Simulation summary

Compound; Symmetry; Method; Remark; Net moment [μB per atom]
HfZrBeGe₃Se; Cmcm, no. 63; r2SCAN meta-GGA; -; 0.00
LaPt; P63/mmc; DFT (PBEsol); -; 0.00
type-I clathrate Ba₄Pt₃Si₂₀; -; r2SCAN meta-GGA; -; 0.00
BiSb₃Te₆; R3m, no. 160; r²SCAN+D4; -; 0.00
chalcopyrite MgGeP₂; -; HSE06+D3; -; 0.00
Sc₂SiAs; I4₁/amd, no. 141; r2SCAN meta-GGA; -; 0.00
IrCuGa₃; P3m1, no. 156; r2SCAN meta-GGA; -; 0.00
In₃AsSe₃; Pmm2, no. 25; r²SCAN+rVV10; -; 0.00
Gd₁₀Lu₃Sc₃O₂₄; P1̄, no. 2; r2SCAN meta-GGA; -; 0.00
Zr₃Si₃TeSe₂; Cmm2, no. 35; r2SCAN meta-GGA; -; 0.00
Al6C5; P-3m1; r2SCAN meta-GGA; -; 0.00
La₈Ge₅Se; I4̄, no. 82; r2SCAN meta-GGA; -; 0.00
K2LiV5O14·5H2O; P-1; r2SCAN meta-GGA; -; 0.00
BiRh₂Te₃; Pc, no. 7; r2SCAN meta-GGA; -; 0.00
Li₂MgB₄C₄; P2₁/m, no. 11; r²SCAN+rVV10; -; 0.00
Ca₄CdO₅; I4/m, no. 87; r2SCAN meta-GGA; -; 0.00
Y₂AlCr₂F₁₅; Pba2, no. 32; r2SCAN meta-GGA; the magnetic order is undecided; 0.00
Co₅Pt₄; I4/mmm, no. 139; r2SCAN meta-GGA; -; 1.28
FeNiB2; Pmmn; r2SCAN meta-GGA; -; 0.00
BiGa₂AsO₆; R3, no. 146; r2SCAN meta-GGA; -; 0.00
La₂InAlO₆; P2₁/c, no. 14; r2SCAN meta-GGA; -; 0.00
Ag₄AuGa₃(SO₄)₈; C2/m, no. 12; r2SCAN meta-GGA; -; 0.00
Sr11CaSi4Se10; P21/m; r2SCAN meta-GGA; -; 0.00
BiAuO2; C2/c; HSE06 hybrid DFT; -; 0.00